We ran PET-OMAD-S (machine-learned potential) on the (001) facet of tetragonal Rh2ZnIn5 in No. 84 (10.7 Å thick layer) and found that its surface energy per unit area is 1.30 J/m^2.
We ran DFT-r2SCAN on the (001) facet of orthorhombic Sc6FeZn5 in No. 71 (6.9 Å thick layer) and found that its mean nearest-neighbor separation is 2.761 Å, its slab thickness between the outermost nuclei is 4.604 Å and its smallest interatomic separation is 2.722 Å.